{"compound": "rutile vanadium dioxide", "system": "uniaxial strain ε = +2% along [110]", "method": "LAK", "density of electronic states g(E) within roughly 0.2 eV on either side of the Fermi level [states/eV per atom]": 0.431, "degree of spin polarisation around EF [%]": 100, "maximum site-projected spin moment [μ_B]": 1.160}
{"compound": "TaVNi6", "space_group": "Cmmm", "system": "+3% uniaxial strain along [100]", "method": "DFT-PBEsol", "V/N [Å^3/atom]": 12}
{"compound": "TiHfCN", "space_group": "I-4m2", "method": "WC", "density of electronic states g(E) within roughly 0.2 eV on either side of the Fermi level [states/eV per atom]": 0.297}
{"compound": "SbNbO4", "space_group": "No. 36", "system": "(001)-plane biaxial strain: +0.8%", "method": "PET-MAD-S 1.6+D3(BJ) (machine-learned potential)", "lowest zone-centre optic mode frequency (negative when imaginary) [cm-1]": 46.81}